Computed values

monoclinic arsenic(III) selenide (P2₁/c, No. 14), Sb dopant on a Se site, 4e Wyckoff site, 2 As neighbours, mean distance 2.45 Å
functional: HSE06
d_min(Sb–Se), q = +3: 2.66 Å
distance of the Sb atom from the lattice site, charge +3: 1.89 Å
d_min(Sb–As), q = +1: 2.72 Å
distance of the Sb atom from the lattice site, charge +1: 0.58 Å
d_min(Sb–As), q = 0: 2.67 Å
distance of the Sb atom from the lattice site, charge 0: 0.27 Å

zinc-blende ZnSe (F-43m), Sb on Zn's site
functional: DD-RSH-CAM
d_min(Sb–Se), q = +3: 2.52 Å
distance of the Sb atom from the lattice site, charge +3: 0.04 Å
d_min(Sb–Se), q = +2: 2.60 Å
distance of the Sb atom from the lattice site, charge +2: 0.03 Å
d_min(Sb–Se), q = +1: 2.65 Å
distance of the Sb atom from the lattice site, charge +1: 0.33 Å